{"formula": "ordered Zr₂CuAuAl₀.₅Ga₁.₅", "sg": "Cmm2", "xc": "MACE-MPA-0 (machine-learned potential)", "average volume per atom [Å³ per atom]": 19.6}
{"formula": "PtSn₂Ti₆", "sg": "P6̄2m", "xc": "HISS", "average volume per atom [Å³ per atom]": 17.7}
{"formula": "AlAsBa₂Sn", "sg": "P2₁/m", "xc": "r2SCAN meta-GGA", "average volume per atom [Å³ per atom]": 36.5}
{"formula": "CdI2-type HfTe₂", "xc": "rVV10", "average volume per atom [Å³ per atom]": 31.3}